Computed values

transition-state theory on rev-vdW-DF2//r2SCAN+rVV10 run on clean Cu(111), reaction [C4H9S]* + Ru(acac)2(CO)2 → acac* + [C4H9S]Ru(acac)(CO)2 (Ru(acac)2(CO)2 = bis(acetylacetonato)dicarbonylruthenium) at a full inhibitor layer of butanethiol (bound by BuSH → C4H9S* + ½ H2; 6.1 per nm²), lateral cell area 1.48 nm², under 10 Pa of gas (remark: not checked against measurements; a structure isn't fully relaxed; a surface atom is drawn up, over an unknown barrier; an inhibitor lifts off the surface, over an unknown barrier; from a constrained structure, not a true saddle; with estimated vibrations) finished: decadic logarithm of the rate coefficient in s⁻¹ for reaction out of the adsorbed state at 250 °C = -25.6
transition-state theory on optB88-vdW//r2SCAN+rVV10 run on H/4H-SiC(0001) (one H on every first-layer Si), reaction Si-H* + Ru(tmm)(CO)3 → Si-Ru(CO)3(tmm·H)* (Ru(tmm)(CO)3 = tricarbonyl(trimethylenemethane)ruthenium), lateral cell area 0.98 nm², under 10 Pa of gas (remark: r2SCAN+rVV10 missed its lab check on sticking probabilities; on the hexagonally stacked one of this polytype's two terraces; with estimated vibrations) finished: decadic logarithm of the rate coefficient in s⁻¹ for reaction out of the adsorbed state at 250 °C = -7.2
transition-state theory on ωB97M-V//r2SCAN+rVV10 run on amorphous SiO2 film surface with an areal OH density of 4.1/nm², reaction O-[C3H9Si]* + Ru(EtCp)(NC4H4) → O-Ru(NC4H4)* + [C3H9Si]EtCp (Ru(EtCp)(NC4H4) = (ethylcyclopentadienyl)(pyrrolyl)ruthenium) at a full inhibitor layer of (dimethylamino)trimethylsilane (bound by SiMe3(NMe2) + H* → SiC3H9* + C2H7N; 2.8 per nm²), less one molecule per cell,, lateral cell area 1.45 nm², under 10 Pa of gas (remark: not checked against measurements; a higher saddle may lie on the way; from a constrained structure, not a true saddle; one patch of a glass that a learned potential made; the slab has a lower form; with estimated vibrations) finished: decadic logarithm of the rate coefficient in s⁻¹ for reaction out of the adsorbed state at 250 °C = -25.7
transition-state theory on optB88-vdW//r2SCAN+rVV10 run on clean W(110), reaction Mo(C6H6)2 → C12H11Mo* + H* (by C-H scission) at a full inhibitor layer of acetylacetone (enol) (bound by Hacac → C5H7O2* + ½ H2; 2.7 per nm²), lateral cell area 1.48 nm², under 10 Pa of gas (remark: not checked against measurements; an unconfirmed saddle; the top may be a constrained point on the way into the layer; with estimated vibrations) finished: decadic logarithm of the rate coefficient in s⁻¹ for reaction out of the adsorbed state at 250 °C = -17.1
transition-state theory on optB88-vdW//r2SCAN+rVV10 run on clean TiN(100) surface, reaction Hf(MeCp)2Me2 → Hf(MeCp)2Me* + Me* (Hf(MeCp)2Me2 = dimethylbis(methylcyclopentadienyl)hafnium), lateral cell area 1.78 nm², under 10 Pa of gas (remark: r2SCAN+rVV10 missed its lab check on sticking probabilities; from a constrained structure, not a true saddle; its electronic state is in doubt; with estimated vibrations) finished: decadic logarithm of the rate coefficient in s⁻¹ for reaction out of the adsorbed state at 250 °C = 1.0
transition-state theory on optB88-vdW//r2SCAN+rVV10 run on disordered RuO2/Ru(0001) with 3.8 OH nm⁻², a stand-in for ruthenium's native oxide, reaction HfCpCl3 → Hf(C5H5)Cl2* + Cl* (HfCpCl3 = trichloro(cyclopentadienyl)hafnium), lateral cell area 1.57 nm², under 10 Pa of gas (remark: r2SCAN+rVV10 missed its lab check on sticking probabilities; a structure isn't fully relaxed; an unconfirmed saddle; includes a change of the surface's moments; its electronic state is in doubt; one patch of a glass that a learned potential made; with estimated vibrations) finished: decadic logarithm of the rate coefficient in s⁻¹ for reaction out of the adsorbed state at 250 °C = 10.6
transition-state theory on optB88-vdW//r2SCAN+rVV10 run on clean Ru(0001), reaction HfCp(NMe2)3 → Hf(C5H5)(NMe2)2* + NMe2* (HfCp(NMe2)3 = (cyclopentadienyl)tris(dimethylamido)hafnium) at a full inhibitor layer of 1-octanethiol (bound by OctSH → C8H17S* + ½ H2; 5.7 per nm²), less one molecule per cell,, lateral cell area 1.57 nm², under 10 Pa of gas (remark: not checked against measurements; from a constrained structure, not a true saddle; the inhibitors move aside, over an unknown barrier; the reference layer relaxed to a lower form; with estimated vibrations) finished: decadic logarithm of the rate coefficient in s⁻¹ for reaction out of the adsorbed state at 250 °C = -47.3
transition-state theory on optB88-vdW//r2SCAN+rVV10 run on silicon (100)-(2×1) surface in which every dimer carries one NH2 group and one hydrogen atom (NH2 always on the same side of the row), reaction Si-H* + MoCl5 → Si-Cl* + MoHCl4 at a full inhibitor layer of butanethiol (bound by BuSH + NH2* → C4H9S* + NH3; 3.4 per nm²), lateral cell area 1.18 nm², under 10 Pa of gas (remark: not checked against measurements; from a constrained structure, not a true saddle; the true top may be higher; with estimated vibrations) finished: decadic logarithm of the rate coefficient in s⁻¹ for reaction out of the adsorbed state at 400 °C = 6.8, log k_b (base 10, backward reaction, s⁻¹) at 400 °C = 9.3, log10 of the reaction probability at 400 °C = -4.4